Computed values

LAK with a full core hole on r²SCAN geometries predicts that an O atom (neighbours Ga at 1.85 Å (which has 4 O), Zn at 1.94 Å (4 O), In at 2.17 Å (5 O), In at 2.31 Å (5 O)) in low-density a-InGaZnO4 model with ρ = 4.75 g·cm⁻³ (melt-quench model no. 4, without defects, 1 eV smearing, energy calibration from the experimental ZnO peak position) (remark: not checked against measurements; a learned potential made the glass) has a peak absorption cross section at the oxygen K edge (1st peak out of 2) of 0.97 Mb and an O K-edge XAS peak cross-section (peak 2 of 2) of 1.16 Mb.
LAK with a full core hole on r²SCAN geometries gives an O atom (of a hydroxyl; neighbours Zn at 1.99 Å (which has 4 O), In at 2.13 Å (5 O), Zn at 2.41 Å (5 O); H at 1.000 Å; 1.0 Å from the defect) at interstitial H (charge +1; as a hydroxyl; nearest metals Zn at 2.4 Å, Zn at 2.4 Å, In at 2.6 Å, Zn at 2.8 Å and Zn at 2.9 Å) in amorphous In-Ga-Zn-O (In:Ga:Zn = 3:1:1) (broadened by 1 eV, energy scale aligned to the experimental peak of ZnO) (remark: not checked against measurements; a learned potential made the glass) a peak absorption cross section at the oxygen K edge (1st peak out of 3) of 0.74 Mb, an O K-edge XAS peak cross-section (peak 2 of 3) of 1.25 Mb and a photoabsorption cross-section σ at the 3rd of 3 O K-edge peaks of 1.03 Mb.
r²SCAN with half a core hole predicts that an O atom (neighbours In at 2.15 Å (which has 6 O), In at 2.17 Å (5 O), In at 2.26 Å (6 O), In at 2.42 Å (6 O)) in amorphous In-Ga-Zn-O (In:Ga:Zn = 10:1:1) (melt-quench model no. 3, without defects, 1 eV smearing, energy calibration from the experimental ZnO peak position) (remark: not checked against measurements; a learned potential made the glass) has a peak absorption cross section at the oxygen K edge (1st peak out of 3) of 0.98 Mb, an O K-edge XAS peak cross-section (peak 2 of 3) of 1.16 Mb and a photoabsorption cross-section σ at the 3rd of 3 O K-edge peaks of 0.64 Mb.
LAK with a full core hole on r²SCAN geometries gives an O atom (neighbours In at 2.01 Å (which has 5 O), In at 2.12 Å (5 O), In at 2.12 Å (6 O)) in amorphous In-Zn oxide (In:Zn = 1:1) (defect-free, quenched sample 4, 1 eV broadening, energy scale calibrated to ZnO's measured peak) (remark: not checked against measurements; a learned potential made the glass) a peak absorption cross section at the oxygen K edge (1st peak out of 3) of 1.05 Mb, an O K-edge XAS peak cross-section (peak 2 of 3) of 0.63 Mb and a photoabsorption cross-section σ at the 3rd of 3 O K-edge peaks of 0.52 Mb.